When the (100) facet of tetragonal ordered Hg₀.₄Zn₀.₆S₀.₈Se₀.₂ (I-4m2) (t_film = 3.9 Å) is calculated with HISS+SOC, the calculated band gap is 3.09 eV.

When pyrite iridium(IV) sulfide is calculated with DFT (PBEsol), the density of states within about 0.4 eV of the Fermi level is 0.669 states/eV per atom.

In experiments on InAs (F-43m), the work function is 4.55 eV (300 K, photoelectric emission). We ran PBEsol+D3(BJ) on the (001) facet of rock-salt indium(III) arsenide (Fm-3m) (t_film = 11.3 Å) and found that its work function is 4.56 eV.

In experiments on CsH (Fm-3m), the band gap is 4.4 eV (at zero pressure). We ran HSE06 hybrid DFT on the (110) surface of CsCl-type CsH (Pm-3m) (13.1 Å film) and found that its calculated smallest direct gap is 3.481 eV.

When the (11-20) facet of rhombohedral Ba-Pt-Ni compound Ba₂PtNi (R3m) (t_film = 8.6 Å) is calculated with DFT (PBEsol), the magnetic moment is 0.04 μB per atom.

We ran MS1 on the Al_Co⁰ defect in tetragonal Ta-Co-Al compound TaCoAl₂ (P4/mmm) (32-site supercell) and found that its density of states within about 0.4 eV of the Fermi level is 0.366 states/eV per atom, its spin polarisation near the Fermi level is 3.92 %, its net spin moment of the cell is 4.218 μB and its largest spin moment on one atom is 0.941 μB.

When orthorhombic ordered Mg₀.₅Cd₀.₅Se₀.₂₅Te₀.₇₅ (Amm2) is calculated with r2SCAN0, the volume is 32.1 Å³ per atom.

When monoclinic Sb₂Te₂O₇ (C2/m) is calculated with DFT (PBEsol), the calculated band gap is 2.22 eV.

When the (100) facet of monoclinic Pd-Cu-In compound Pd₈Cu₂In (C2/m) (t_film = 13.2 Å) is calculated with r2SCAN meta-GGA, the work function is 4.76 eV.

When the (11-20) surface of RbGaSbH (P3m1) (8.7 Å film) is calculated with r2SCAN+D4 (remark: doubtful: it includes the strain energy of another functional's geometry), the surface energy is 0.45 J/m².

We ran r2SCAN meta-GGA on rhombohedral CdSnCl₆ (cadmium tin chloride) (R-3) and found that its calculated widest gap near the Fermi level is 2.496 eV and its calculated gap between filled and empty levels is 2.496 eV.

We ran rev-vdW-DF2 on tetragonal Ba₂PdAg₃Sb₄ (barium palladium silver antimonide) (P-4m2) and found that its density of states within about 0.4 eV of the Fermi level is 0.414 states/eV per atom.

When Bi substituting for Ca in SrCa2As2 (P-3m1) (1 in 12) is calculated with r2SCAN meta-GGA (remark: doubtful: the moment doesn't fit the electron count, so bands are partly filled on this k-mesh), the net spin moment of the cell is 0.780 μB and the largest spin moment on one atom is 0.149 μB.

We ran r2SCAN meta-GGA on hexagonal ScNbC₂ (scandium niobium carbide) (P6₃/mmc) and found that its volume is 11.8 Å³ per atom.

When the (11-20) facet of rhombohedral ordered Mg₀.₂Hg₀.₆Zn₀.₂Te (R3m) (t_film = 9.1 Å) is calculated with WC, the ionization energy is 5.22 eV.

We ran DFT (PBEsol) on the (100) facet of tetragonal Ba-Mn-Bi compound BaMn₂Bi₂ (I4/mmm) (t_film = 4.5 Å) (remark: not the ground state) and found that its calculated band gap is 0.00 eV.

When the Snᵢ⁰ defect in trigonal Ti-Ga-Sn compound Ti₆GaSn₂ (P31m) (27-site supercell) is calculated with DFT (PBEsol), the largest shift of a host atom is 1.613 Å.

We ran r2SCAN meta-GGA on tetragonal SrBa₂NSb (P4/mmm) and found that its shear modulus (Hill average) is 31.67 GPa, its Young's modulus (Hill average) is 76.40 GPa, its elastic constant C11 is 88.11 GPa, its elastic constant C12 is 16.61 GPa, its elastic constant C13 is 22.81 GPa and its elastic constant C33 is 89.66 GPa.

We ran TASK on the Rb_Ba defect (site 1 of 2) in monoclinic Ba₂ZnO₃ (barium zinc oxide) (C2/c) (site fraction 1/8) and found that its calculated widest gap near the Fermi level is 4.684 eV and its calculated gap between filled and empty levels is 0.000 eV.

We ran HSEsol on the (10-10) facet of hexagonal Au-Cu compound Au₅Cu (P-62m) (t_film = 12.7 Å) and found that its density of states within about 0.2 eV of the Fermi level is 0.220 states/eV per atom.

We ran r2SCAN meta-GGA on trigonal ordered YPt₂In₀.₅Ga₀.₅ (P-3m1) and found that its lattice constant a is 4.446 Å, its lattice constant c is 9.096 Å, its density is 12.19 g/cm³, its mean distance to the nearest neighbour is 2.755 Å and its shortest distance between two atoms is 2.671 Å.

When the (11-20) facet of hexagonal Sc-Ag-Sn compound ScAgSn (P-6m2) (t_film = 9.3 Å) is calculated with r2SCAN meta-GGA, the surface energy is 1.12 J/m².

We ran MS-PBEl on the (100) facet of tetragonal W-Rh-Pt compound WRhPt (I4mm) (t_film = 4.1 Å) (remark: doubtful: it includes the strain energy of another functional's geometry) and found that its surface energy is 2.84 J/m².

We ran r2SCAN meta-GGA on Ag substituting for Au in NiAu2 (I4/mmm) (1 in 18) and found that its substitution energy is 0.06 eV.